First-principles data

cadmium telluride, (110) surface slab, with a thickness of about 9 Å by DFT (PBEsol) -> EA 3.85 eV
(11-20)-oriented trigonal Al2NP surface (P3m1), 8.6-Å-thick slab by DFT (PBEsol) -> EA 3.98 eV
(11-20)-oriented trigonal ScInAl2N4 surface (P3m1), 5.0-Å-thick slab by HSE06 hybrid DFT -> EA 3.08 eV
(010)-oriented orthorhombic BaAg2SnSe4 surface (I222), 11.6-Å-thick slab by HSE06@PBE -> EA 4.07 eV
In2GaAlN4 (P3m1), (11-20) surface, 5.1 Å film by DFT (PBE) -> EA 4.57 eV
(11-20)-oriented rhombohedral Li2TaNbO6 surface (R-3), 5.2-Å-thick slab by r2SCAN+D3(BJ)-ATM -> EA 3.35 eV
(11-20)-oriented rhombohedral NaCrSe2 surface (R-3m), 7.3-Å-thick slab by r2SCAN meta-GGA -> EA 4.23 eV
(110)-oriented zincblende tin carbide surface, H-terminated 5.3 Å slab by PBE+D3 -> EA 2.34 eV